When the (11$\bar{2}$0) face of MoSiC$_2$ (P3m1, #156) (film thickness 9.3 Å) is calculated with DFT-LDA, the calculated band gap is 0.00 eV.
We ran r2SCAN meta-GGA on In substituting for Zn in Cu2ZnSiSe4 (I-4) (1 in 4) and found that its substitution energy is 1.66 eV.
When AlBN$_2$ (P$\bar{4}$m2, #115) is calculated with DFT-LDA, the volume is 7.8 Å³ per atom.
We ran PET-OMat-S (machine-learned potential) on a neutral Al-on-Au antisite in AuCuAl4 (I422) (24-atom cell, from the pure elements) and found that its defect formation energy is 0.94 eV.
When a neutral vacant Cu site (Va$_{\mathrm{Cu}}$) in delafossite copper gallium oxide (R$\bar{3}$m, #166) (28-atom host supercell, chemical potentials taken from the elemental phases) is calculated with PET-OMat-S (machine-learned potential), the defect formation energy is 0.82 eV.
We ran DFT (PBE) on the (11$\bar{2}$0) face of NaBiSSe (R3m, #160) (film thickness 4.1 Å) and found that its electron affinity is 2.69 eV.
We ran PBE+D3(BJ) on a two-dimensional (2D) nanosheet of MoSSe (P6$_3$mc, #186) (2 monolayers) and found that its cleavage energy is 0.61 J/m².
We ran MS2 on a neutral Zr vacancy in Zr2GeSiS2 (P-4m2) (24-atom cell) (remark: doubtful) and found that its net spin moment of the cell is 0.404 μB and its largest spin moment on one atom is 0.023 μB.